1. NbWMo [Cmme, no. 67], at 16 GPa: SCAN+rVV10 (remark: doubtful: it includes the strain energy of another functional's geometry) ΔH relative to C2/m 15.48 meV/atom
2. BiP [Pnma], at 0.5 GPa: r²SCAN ΔH relative to C2/m 40.13 meV/atom